DFT results

Within B2GP-PLYP-D3(BJ)//ωB97X-D3(BJ), gaseous VS⁻ (triplet, anion of: vanadium monosulfide) (remark: a ground state's spin is unsure) is found to have a quintet-state electronic energy with respect to the triplet state of 0.10 eV. The reaction O-H* + Zr(NMe2)4 → O-Zr(NMe2)3* + HNMe2 (first ligand exchange) on hydroxylated monoclinic ZrO₂(1̄11) with 4.5 bridging OH/nm² (1.33 nm² cell) was studied in ωB97M-V//r²SCAN+rVV10 (remark: not checked against measurements), where its ΔE_ads before reaction (negative if bound) equals -3.32 eV, its E(separated products) − E(separated reactants) equals -2.89 eV, its E_rxn at the most stable site found (separated products vs. separated reactants) equals -3.42 eV, its reaction energy from separated reactants to adsorbed products, before desorption equals -3.67 eV and its energy needed to release the adsorbed product into the gas phase equals 0.78 eV. Within GGA-PBEsol, strontium-doped ZrO₂, monoclinic P21/c polymorph, 3.12% cation-site substitution, 1.56% of O sites vacant as compensation (clamped to the polar phase's (001) plane at +2% biaxial strain, in its own lowest orientation, one quasi-random Zr31SrO63 cell) (remark: not checked against measurements) is found to have an average clamped static dielectric constant of 20.6, a strain-clamped static permittivity along the film normal, with both the long axis and the twofold axis in the plane of the film of 23.1, an ε_∞ (mean) of 5.21, a smallest principal value of ε_r^S (static) of 17.5, a middle principal static relative permittivity at fixed strain of 21.1 and a largest principal static dielectric constant at fixed strain of 23.2. An O atom (of a hydroxyl; neighbours Zn at 2.00 Å (which has 4 O), In at 2.33 Å (5 O), In at 2.48 Å (4 O); H at 0.971 Å; 0.97 Å from the defect) at interstitial H (charge -1; as a hydroxyl; nearest metals Zn at 2.5 Å, In at 2.8 Å, Ga at 2.9 Å, In at 2.9 Å and Ga at 3.5 Å) in underdense amorphous InGaZnO₄ of density 4.75 g/cm³ was studied in HSE06 ΔSCF on r²SCAN geometries (remark: a learned potential made the glass; it may ionize in a larger cell; metals trap two of the electrons, and in HSE06 such forms are almost never as stable as charge +1; includes a lasting rearrangement of the glass; without the cell's charged background, about 0.2 eV higher per unit of positive charge), where its E_B(O 1s) − ⟨E_B(O 1s, defect-free film)⟩ equals 0.75 eV. An O atom (bonded to 3 In and 1 Zn; 3.03 Å from the defect) (the higher in shift of 2 such) at interstitial H (charge -1; as H on metal; nearest metals Zn at 1.7 Å, In at 1.8 Å, Zn at 3.0 Å, In at 3.2 Å and In at 3.3 Å) in amorphous InZnO_x (In/Zn = 2/1) was studied in r²SCAN (remark: not checked against measurements; a learned potential made the glass; usually not the lowest form at this charge; without the cell's charged background, about 0.2 eV higher per unit of positive charge; with the core hole its sign may differ), where its initial-state chemical shift of the O 1s binding energy from its mean in the defect-free film equals 0.30 eV and its O 1s binding energy shift without final-state effects, relative to the same atom in the absence of the defect equals 0.10 eV. Within binary-encounter-Bethe (BEB) theory on Hartree-Fock orbitals with an ωB97M-V threshold, gaseous SiH(NSi2H6) (name: (disilylamido)hydridosilicon) (remark: not checked against measurements) is found to have a total electron-impact ionization cross section at 10 eV of 0.339 Å², a total electron-impact ionization cross section at 12 eV of 0.938 Å², a total electron-impact ionization cross section at 15 eV of 2.51 Å², a total electron-impact ionization cross section at 20 eV of 5.86 Å², a total electron-impact ionization cross section at 30 eV of 10.4 Å² and a total electron-impact ionization cross section at 50 eV of 13.4 Å². Within GGA-PBEsol, Si-substituted wurtzite AlN (cation-site fraction 6.25%) with compensating cation vacancies (cation-site fraction 2.08%) ((0001) film at +2% biaxial strain, one quasi-random Al44Si3N48 cell) (remark: the same calculation in r2SCAN+rVV10 missed its lab check) is found to have an electromechanical coupling factor kt² of 13.3 %. the gas-phase dissociative electron attachment e⁻ + SiMe(vinyl) → Si(vinyl)⁻ + CH3 was studied in ωB97M-V//ωB97X-D3(BJ) (remark: not checked against measurements), where its thermochemical reaction threshold ΔE(0 K) equals 2.24 eV. Within HSE06 + a hydrogenic model with r²SCAN's band mass, an interstitial sodium atom in 3C-silicon carbide (space group F4̄3m) (remark: a lower state may be missing; this method missed its lab check) is found to have a donor level (+/0) above E_v of 2.19 eV and a donor level (+/0) below E_c of 0.04 eV. Within scalar-relativistic r²SCAN, an isolated pair of neutral He and Ba atoms (lowest electronic state found) is found to have an ε_HOMO(R = 3.75 Å) of -3.14 eV and an ε_HOMO(R = 4 Å) of -3.21 eV. CH₃C(O)CHCHCHCHCH* on Mo(110) was studied in rev-vdW-DF2 (remark: this method missed its lab check), where its formation energy relative to CH₄(g), H₂O(g) and H₂(g) equals 3.80 eV. Within LAK on r²SCAN geometries, a Zn atom (neighbours O at 1.94, 1.98, 2.09, 2.18 and 2.27 Å; nearest metal Ga at 2.94 Å; 7.83 Å from the defect) at an O vacancy holding one H (charge 0; as H on metal; the missing O was bonded to 1 Ga and 3 Zn; nearest metals Ga at 1.8 Å, Zn at 1.9 Å, Zn at 2.2 Å, Zn at 2.7 Å and Zn at 3.3 Å) in amorphous 1:3:6 indium-gallium-zinc oxide (remark: not checked against measurements; a learned potential made the glass; the isotropic part lacks core polarization; this form is never the stable one in HSE06) is found to have a ⁶⁷Zn isotropic hf coupling of 7.6 MHz, a zinc-67 principal hyperfine parameter A of smallest magnitude of 7.2 MHz, a zinc-67 principal hyperfine parameter A of intermediate magnitude of 7.3 MHz and a largest-magnitude principal value of the ⁶⁷Zn hyperfine tensor of 8.2 MHz. Within rev-vdW-DF2, SiClN(CH₃)₂ on (110)-oriented tetragonal MoSi₂ with a mixed Mo/Si terminating layer (remark: this method missed its lab check) is found to have an E_f vs. CH₄(g), NH₃(g), SiH₄(g), HCl(g) and H₂(g) of -0.88 eV. Within r²SCAN+rVV10, perovskite-type SrHfO₃ ((110) film at -2% biaxial strain, space group Pnma) (remark: not checked against measurements) is found to have an effective coordination number (ECN) of hafnium of 6, a greatest distance of any Hf atom from its ideal site of 0.00 Å and a greatest distance of any O atom from its ideal site of 0.44 Å. Within r²SCAN+rVV10, an N monovacancy near the interface of h-BN-capped monolayer MoS₂ (1.8 Å into the h-BN from interface 1, total charge +1, reaction: the N vacancy + H2 → 2 H on its cations) (remark: one path at one site in one model; may include a change elsewhere in the stack; not checked against measurements) is found to have a forward energy barrier of 0.14 eV, a reverse energy barrier of 2.01 eV and a reaction energy, ΔE of -1.88 eV. Within B3LYP-D4/C-PCM with no outer waters, [GeF₃(OH)₃]²⁻ in aqueous solution (octahedral, singlet) is found to have a length of the O–H bond to the most positive H atom of 0.968 Å, a ZPVE of 120.3 kJ/mol and a Ge coordination number of 6.